First-principles data

Q: What does DFT (PBE) give for LaSiGe (I-4m2) (superlattice with a 1 + 1 repeat)?
A: The calculated density is 5.751 g/cc, the mean nearest-neighbour distance is 2.713 angstrom, the a-axis lattice constant is 4.284 angstrom, the c is 15.08 angstrom, the mean separation ⟨d⟩ between silicon and its 3 closest neighbors is 2.450 angstrom and the mean separation ⟨d⟩ between germanium and its 3 closest neighbors is 2.536 angstrom.

Task: estimate the MACE-MPA-0 (machine-learned potential) result for KLaTiRuO6 (P4/mmm) (2 + 2 superlattice).
Answer: c44 71.72 GPa, Poisson's ratio from the Hill-averaged bulk and shear moduli 0.313, isotropic aggregate VP 6.926 km/s, speed of sound (shear waves, polycrystal) 3.611 km/s and ΘD (elastic) 518.5 K

Task: estimate the r2SCAN meta-GGA result for Y2Ag2MgSn (P3m1) (superlattice with a 2 + 2 repeat).
Answer: calculated density 6.217 g/cc, mean nearest-neighbour distance 2.892 angstrom, a-axis lattice constant 4.730 angstrom, c 14.79 angstrom, mean separation ⟨d⟩ between tin and its 10 closest neighbors 3.146 angstrom and mean separation ⟨d⟩ between magnesium and its 10 closest neighbors 3.130 angstrom

Task: estimate the PET-MAD-S 1.6 (machine-learned potential) result for Al2SbAs (P-4m2) (1 + 1 superlattice).
Answer: GH 33.33 GPa, Young's modulus (Voigt–Reuss–Hill average) 83.90 GPa, Poisson's ratio from the Hill-averaged bulk and shear moduli 0.259, empirically estimated Vickers hardness 5.032 GPa, isotropic aggregate VP 5.072 km/s and speed of sound (shear waves, polycrystal) 2.893 km/s

Task: estimate the r2SCAN meta-GGA result for AgAuCuIn (Pmm2) (2 + 2 superlattice).
Answer: mean separation ⟨d⟩ between gold and its 12 closest neighbors 2.902 angstrom

Task: estimate the GLLB-SC result for Ba2ZrTiO6 (P4/mmm) (superlattice with a 1 + 1 repeat) (remark: doubtful).
Answer: electron band mass 0.92 m_e

Q: What does AM05 give for YAgSn (P63mc)?
A: The DOS within ~0.4 eV of EF is 0.206 states/eV per atom.

Task: estimate the PET-MAD-S 1.6 (machine-learned potential) result for TaWMo4 (Cmmm) (1 + 1 superlattice).
Answer: formation energy per atom -0.04 eV per atom